We ran HSE06 on r2SCAN geometries on In2O3 (space group Ia-3) (bixbyite-type structure, in tension along [111], other stresses relaxed) (remark: on a coarse k-mesh that may miss the band edges) and found that its band-gap energy at the highest point of the r2SCAN stress–strain curve is 2.14 eV.